Calculated properties

bare TiN(100), reaction [C2H5S]* + Ru(tmm)(CO)3 → [C2H5S]Ru(tmm)(CO)2* + CO (Ru(tmm)(CO)3 = tricarbonyl(trimethylenemethane)ruthenium) at a full inhibitor layer of ethanethiol (bound by EtSH → C2H5S* + ½ H2; 5.0 per nm²), less one molecule per cell,, 1.78 nm² cell / r²SCAN+rVV10 (remark: an unconfirmed saddle) / net Bader charge of the reacting S atom at the TS: -0.49 e / net Bader charge of the reacting Ru atom at the TS: 0.87 e / net Bader charge of the reacting C atom at the TS: 1.12 e
amorphous InGaZnO4 with 6.9 OH/nm², reaction [C4H9S]* + Ru(tmm)(CO)3 → [C4H9S]Ru(tmm)(CO)2* + CO (Ru(tmm)(CO)3 = tricarbonyl(trimethylenemethane)ruthenium) at a full inhibitor layer of butanethiol (bound by BuSH + OH* → C4H9S* + H2O; 5.2 per nm²), less one molecule per cell,, 1.16 nm² surface unit cell / r²SCAN+rVV10 (remark: an unconfirmed saddle; one patch of a glass that a learned potential made; the slab has a lower form) / net Bader charge of the reacting S atom at the TS: -0.48 e / net Bader charge of the reacting Ru atom at the TS: 0.83 e / net Bader charge of the reacting C atom at the TS: 1.17 e
bare Cu(111), reaction C4H9S* + H2 → BuSH + H* at a full inhibitor layer of butanethiol (bound by BuSH → C4H9S* + ½ H2; 6.1 per nm²), 1.48 nm² cell / r²SCAN+rVV10 / net Bader charge of the reacting S atom at the TS: -0.34 e
Ru(0001) surface with a full monolayer of hydrogen adsorbed at fcc sites, reaction BuSH → SBu* + H* (by S-H scission; BuSH = butanethiol), 1.01 nm² surface unit cell / r²SCAN+rVV10 / net Bader charge of the reacting S atom at the TS: -0.21 e / net Bader charge of the reacting H atom at the TS: 0.06 e
OH-terminated disordered RuO2 layer on Ru(0001) at 3.8 OH/nm², modelling native ruthenium oxide, reaction [C4H9S]* + Ru(tmm)(CO)3 → [C4H9S]Ru(tmm)(CO)2* + CO (Ru(tmm)(CO)3 = tricarbonyl(trimethylenemethane)ruthenium) at a full inhibitor layer of butanethiol (bound by BuSH + OH* → C4H9S* + H2O; 3.8 per nm²), less one molecule per cell,, 1.57 nm² surface unit cell / r²SCAN+rVV10 (remark: an unconfirmed saddle; one patch of a glass that a learned potential made; the reference layer relaxed to a lower form) / net Bader charge of the reacting S atom at the TS: -0.15 e / net Bader charge of the reacting Ru atom at the TS: 0.82 e / net Bader charge of the reacting C atom at the TS: 1.14 e